First-principles data

Calculations on PbPdS in Pca2$_{1}$ (cell parameters taken from PdSnS) with DFT-HSE06 yield a theoretical band-gap energy of 0.00 eV.

With G0W0+BSE, we obtain for C$_{2}$CaCdO$_{6}$ in R-3 a lowest direct exciton binding energy of 1.857 eV and a BSE refractive index at 589 nm of 1.780.

Calculations on BiCsInTl in R3m (cell parameters taken from CsLiTlBi) with MGGAC yield a hole eff. mass (directional harmonic avg.) of 0.260 mₑ.

Calculations on Hf$_{3}$S$_{2}$SeTe$_{3}$ in R3 with DFT (LDA) yield an average DOS within approximately ±0.2 eV of the Fermi level of 0.198 states/eV per atom.

With SevenNet-0 (machine-learned potential), we obtain for F$_{6}$LiTiTl in P312 a Voigt–Reuss–Hill shear modulus of 11.22 GPa, a VRH-averaged elastic modulus E of 29.23 GPa, a single-crystal elastic constant C11 of 42.92 GPa, a single-crystal elastic constant C12 of 18.54 GPa, a single-crystal elastic constant C13 of 16.34 GPa and a single-crystal elastic constant C33 of 35.89 GPa.

With DFT-PBEsol, we obtain for hexagonal diamond Si in P63/mmc (-2.4% biaxial strain in the (11-20) plane) an energy difference ΔE with respect to the unstrained lattice of 15.39 meV atom⁻¹ and a ⟨σ$_{∥}$⟩ (tension positive) of -5.124 GPa.

Calculations on AuPTe$_{2}$ in Pm with r2SCAN+D3(BJ) yield a theoretical density of 7.041 g/cm3, an average nearest-neighbor distance ⟨d$_{NN}$⟩ of 2.396 angstrom, a lattice constant a of 5.649 angstrom, a unit-cell parameter c of 6.058 angstrom, an angle β between the conventional lattice vectors a and c of 112.6 ° and a Te-site bond distance averaged over the first neighbor shell of 2.513 angstrom.

With DFT-r2SCAN, we obtain for Ti2CrGa2 in P4/mbm a theoretical density of 5.988 g/cm3, an average nearest-neighbor distance ⟨d$_{NN}$⟩ of 2.560 angstrom, a lattice constant a of 6.693 angstrom, a unit-cell parameter c of 3.556 angstrom and an average distance from the Cr site to its 4 nearest neighbors of 2.615 angstrom.

With DFT (LDA), we obtain for Co$_{2}$FeIn in P4/mmm a magnetization M of 1.22 μB/atom.

Calculations on C2Cl4N3P in Cmcm (-3% uniaxial strain along [001], other dimensions held) with DD-r2SCANH yield a theoretical band-gap energy of 6.83 eV.

Calculations on Al$_{2}$O$_{7}$Ti$_{2}$ in C2/c (uniaxial strain ε = +2.25% along [001]) with DFT-r2SCAN yield a theoretical direct band gap of 4.273 eV.

With DFT-r2SCAN, we obtain for O$_{6}$Pb$_{2}$ScTa in P4/mmm a theoretical density of 9.065 g/cm3, an average nearest-neighbor distance ⟨d$_{NN}$⟩ of 2.145 angstrom, a lattice constant a of 4.056 angstrom, a unit-cell parameter c of 8.197 angstrom and an average distance from the Ta site to its 6 nearest neighbors of 2.006 angstrom.

With DFT-HSE06, we obtain for LuNaRhSb in P-43m a theoretical band-gap energy of 0.00 eV.

Calculations on CaCoMoO$_{6}$Sr in P4$_{2}$/m with GAM (remark: doubtful: it includes the strain energy of another functional's geometry) yield an E$_{form}$ of -1.81 eV/atom.

Calculations on 6R-S$_{2}$Ta (-2.4% strain along the [1-100] axis, no transverse cell relaxation) with r2SCAN+D3(BJ) yield an average DOS within approximately ±0.2 eV of the Fermi level of 0.535 states/eV per atom, an energy difference ΔE with respect to the unstrained lattice of 7.515 meV atom⁻¹ and a uniaxial stress (tension positive) of -5.227 GPa.

Calculations on NaSr2Pb2B3N6 in Fmmm with DFT-r2SCAN yield a hole eff. mass (directional harmonic avg.) of 0.552 mₑ.

With DFT-HSE06, we obtain for CaNiSn in P4/nmm (uniaxial strain ε = +2% along [001]) an average DOS within approximately ±0.2 eV of the Fermi level of 0.516 states/eV per atom.

With DFT-PBEsol, we obtain for Ga$_{2}$Pd$_{3}$SnSr$_{3}$ in Imm2 an average DOS within approximately ±0.4 eV of the Fermi level of 0.493 states/eV per atom and a ΔE relative to the Amm2 configuration of 2.065 meV atom⁻¹.

With DFT-HSE06, we obtain for Al$_{2}$LuPd$_{5}$ in I4/mmm an average DOS within approximately ±0.2 eV of the Fermi level of 0.202 states/eV per atom.

Calculations on B$_{2}$Co$_{2}$La in I4/mmm (cell parameters taken from LaTi$_{2}$B$_{2}$) with DFT (LDA) yield an average DOS within approximately ±0.2 eV of the Fermi level of 0.795 states/eV per atom.

As measured, Fe3O4 (magnetite, Fd-3m) has a saturation moment per atom of 0.586 μB (0 K). With vdW-DF, we obtain for Fe3O4 in Cmcm (remark: not the ground state) a magnetization M of 1.77 μB/atom.

Calculations on Si5Ge6C in P3m1 with MS2 yield an E$_{form}$ of 0.25 eV/atom.

Calculations on C$_{2}$N$_{3}$Ta$_{2}$Ti$_{3}$ in P3m1 with RPA@r2SCAN yield an E$_{form}$ of -0.90 eV/atom.

Calculations on CoFe$_{3}$Ni$_{12}$ in P4/mmm with EAM (force field) yield a single-crystal elastic constant C44 of 117.8 GPa, a Poisson's ratio (Voigt–Reuss–Hill average) of 0.308, a longitudinal wave velocity of the polycrystalline aggregate of 5.470 km/s, a shear sound speed (polycrystalline) of 2.881 km/s and an elastic Debye temperature θ$_{D}$ of 430.5 K.